formula	space group	case	method	remark	result
BCCoLa	Cc	-	SCAN	doubtful: the average over energy may be far from the value at the Fermi level itself, and can even change the other way	N(E) within ~0.4 eV of EF 0.584 states/eV per atom
Zr3RhGa5	P-62m	(10-10) surface, 11.4 Å film	PET-OMat-S (machine-learned potential)	-	surface energy 1.39 J/m2
CuMgSb	P6_3mc	(10-10) surface plane, 11.2-Å-thick slab	DFT-PBEsol	-	theoretical band-gap energy 0.00 eV
F5KZr	Immm	(001) surface plane, 9.1-Å-thick slab	hybrid DFT (HSE06)	-	electron affinity 2.76 eV
K2RbAg3O6	P2/m	-	DFT-PBEsol	-	formation energy -0.74 eV per atom
Hf2Pt	Fd-3m	substitutional Sc on the Hf site (Sc_Hf) (14-fold site), substitution level 1/16	MACE-MPA-0 (machine-learned potential)	-	substitutional energy -0.27 eV
GeSi	P2_1/m	neutral vacant Ge site (Va_Ge) (site 1 of 3), supercell size: 48 atoms, chemical potential limit: Ge-rich	PET-OMat-S (machine-learned potential)	-	defect formation energy 3.47 eV
Mg2Au3Cu	Cmmm	-	PET-MAD-S 1.6 (machine-learned potential)	-	G_Hill 27.27 GPa; Young's modulus (Voigt–Reuss–Hill average) 73.86 GPa; νH 0.354; polycrystalline longitudinal sound velocity 3.202 km/s; polycrystalline transverse sound velocity 1.521 km/s; elastic Debye temperature θD 200.1 K
In3Se4	Fd-3m	-	PET-MAD-S 1.6 (machine-learned potential)	-	νH 0.369; polycrystalline longitudinal sound velocity 3.605 km/s; polycrystalline transverse sound velocity 1.643 km/s; elastic Debye temperature θD 182.2 K
Al5AsP2Sb2	Imm2	(100) surface plane, 6.1-Å-thick slab	TASK	-	valence band maximum below the vacuum level 5.41 eV
C2Hf4InZn	P-6m2	-	DFT-PBEsol	-	N(E) within ~0.4 eV of EF 0.490 states/eV per atom
CaCdMg2Se2Te2	I4/mmm	-	rMS-RPBEl	doubtful: the cell and its end members may not have kept one structure	ΔE_mix vs. I4/mmm CaMg2CdSe4 and I4/mmm CaMg2CdTe4 23.26 meV/atom
BRu3	Cmcm	(110) surface plane, 8.0-Å-thick slab	DFT (r2SCAN)	-	mean nearest-neighbour distance 2.096 Å; slab thickness between the outermost nuclei 6.993 Å; closest atom–atom distance 2.023 Å
TiNiSi-type GePtTi	-	(010) surface plane, 3.9-Å-thick slab	r²SCAN+SOC	-	work function φ 4.50 eV
Na2MoF6	P-31m	neutral Na interstitial, 27-atom cell, from the pure elements	DFT (r2SCAN)	-	defect formation energy -2.17 eV
CdNa2Se4Si	I-4	substitutional vanadium on the Si site, substitution level 1/4	hybrid DFT (HSE06)	-	theoretical widest DOS gap near the Fermi level EF 1.908 eV; theoretical gap between the highest occupied and lowest unoccupied levels 1.908 eV; M_tot per cell 1 μB; maximum spin magnetic moment on a single atom 1.143 μB